Calculated properties

1. Dy₃Co₆Ge₅ [Immm]: DFT-r2SCAN (remark: 4f moments left out) magnetic moment 0.00 μB/atom
2. CaAu₂Cd₅ [Immm]: DFT-r2SCAN magnetic moment 0.00 μB/atom
3. MgInGaO₄ [R3m]: DFT-r2SCAN magnetic moment 0.00 μB/atom
4. LuGaO₃ [P6₃cm]: r2SCAN0 magnetic moment 0.00 μB/atom